## freestanding (010)-oriented monoclinic ZrO$_2$ (P21/c) thin film with a thickness of 6 cation layers, 27 Å² surface cell with 1 O chemisorbed on each side of the slab in a peroxide configuration
r2SCAN+rVV10 results
remark: not checked against measurements
interlayer spacing between cation layers 1 and 2 (numbered from the surface, averaged over both faces): 2.393 Å
interlayer spacing between cation layers 2 and 3 (numbered from the surface, averaged over both faces): 2.663 Å
interlayer spacing between cation layers 3 and 4 (numbered from the surface, averaged over both faces): 2.600 Å

## a free-standing (101) film of 8 cation layers cut from polar orthorhombic (Pca21) HfO2, polar axis c, with 1 HCl taken up on each face per 36 Å² cell
r2SCAN+rVV10 results
remark: not checked against measurements; it may have no barrier to the lower form; only metastable
out-of-plane distance between metal-ion layers 1 and 2, numbered from the positively poled face: 1.504 Å
out-of-plane distance between metal-ion layers 2 and 3, numbered from the positively poled face: 1.926 Å
out-of-plane distance between metal-ion layers 3 and 4, numbered from the positively poled face: 1.799 Å
out-of-plane distance between metal-ion layers 4 and 5, numbered from the positively poled face: 1.861 Å
out-of-plane distance between metal-ion layers 5 and 6, numbered from the positively poled face: 1.831 Å
out-of-plane distance between metal-ion layers 6 and 7, numbered from the positively poled face: 1.899 Å

## freestanding (100)-oriented antipolar Pbca Hf$_{0.5}$Zr$_{0.5}$O$_2$ thin film with a thickness of 6 cation layers, top and bottom each with 2 NH instead of O per 27 Å² cell, alternating atomic layers of Hf and Zr, (hkl) in the 10.0 × 5.2 × 5.1 Å setting
r2SCAN+rVV10 results
remark: not checked against measurements
interlayer spacing between cation layers 1 and 2 (numbered from the surface, averaged over both faces): 2.186 Å
interlayer spacing between cation layers 2 and 3 (numbered from the surface, averaged over both faces): 2.691 Å
interlayer spacing between cation layers 3 and 4 (numbered from the surface, averaged over both faces): 2.309 Å